According to PBEsol+D3(BJ)-ATM, K3H2Cl in No. 164 has a shear modulus (Hill average) of 11.04 GPa, a Young's modulus (Hill average) of 27.22 GPa, an elastic constant C11 of 29.93 GPa, an elastic constant C12 of 9.42 GPa and an elastic constant C13 of 11.55 GPa.
According to MS-PBEl, intermetallic BaSrPb in No. 216 has a calculated smallest direct gap of 0.405 eV.